{"formula": "CCl3F3Ge", "sg": "C2/m", "xc": "SOGGA11", "remark": "doubtful", "m_h* (harmonic average over directions) [mₑ]": 4.593}